First-principles data

PBEsol on HSE06 geometries gives a Li-for-Zn substitution in InGaZnO$_4$ (space group P2/m) (Ga and Zn ordered in rows, charge 0, spin 1/2, about C1 symmetry, nucleus: In with 6 O at 2.14 to 2.26 Å, 3.11 Å from the atom with the most spin) a C$_Q$(¹¹⁵In) of 203 MHz and a Voronoi atomic spin population ρ of -0.001 electrons. r²SCAN on HSE06 geometries gives a Ga-for-In substitution in bixbyite In$_2$O$_3$ (charge +1, spin 1/2, on the In site with 6 O at a mean 2.18 Å, about C1 symmetry, nucleus: In with 5 O at 2.09 to 2.19 Å, 2.54 Å from the atom with the most spin) a C$_Q$(¹¹⁵In) of -145 MHz and a Voronoi atomic spin population ρ of -0.006 electrons.